Simulation summary

PdNi5Hf3Mg3 [Cmm2]
functional: SevenNet-l3i5 (machine-learned potential)
shear modulus (Hill average): 38.13 GPa
Young's modulus (Hill average): 100.9 GPa
highest zone-centre vibration of the computed cell: 246.1 cm⁻¹
energy of mixing from MgHfPd2 and MgHfNi2 in the P4/mmm structure: 0.946 meV/atom
Poisson's ratio (Hill average): 0.324
longitudinal speed of sound in a polycrystal: 4.104 km/s

WTa [P4/nmm]
functional: PET-OMAD-S (machine-learned potential)
elastic constant C44: 79.60 GPa
Poisson's ratio (Hill average): 0.350
longitudinal speed of sound in a polycrystal: 4.242 km/s
transverse speed of sound in a polycrystal: 2.038 km/s
elastic Debye temperature: 267.3 K